First-principles data

Within r2SCAN+rVV10, the reaction RuCpEt(CO)2 → C9H9O2Ru* + H* (by C-H scission; RuCpEt(CO)2 = dicarbonyl(cyclopentadienyl)(ethyl)ruthenium) on Co (0001), bare (0.84 nm² surface unit cell) is found to have a d$_{TS}$(C–H) of the bond cleaved in the reaction of 1.58 angstrom, a lower bound on the saddle-point imaginary frequency of 761 cm-1 and a zero-point correction to the TS energy referenced to the separated reactants of -0.22 eV.
Within r2SCAN+rVV10, the reaction Ta(NMe2)5 → C10H29N5Ta* + H* (by C-H scission; Ta(NMe2)5 = pentakis(dimethylamido)tantalum) on disordered RuO$_2$ adlayer on Ru(0001) with surface OH coverage of 3.8 per nm² (model of native RuOx on Ru) (1.57 nm² surface unit cell) (remark: one patch of a glass that a learned potential made; other bonds change too) is found to have a d$_{TS}$(C–H) of the bond cleaved in the reaction of 1.64 angstrom and a lower bound on the saddle-point imaginary frequency of 421 cm-1.